First-principles data

Sr2RhO5 (space group Pnma, orthorhombic)
functional: r2SCAN
electron effective mass along a: 2.5 m0
electron mass parallel to the c-axis: 14 m0
me* along b: 22 m0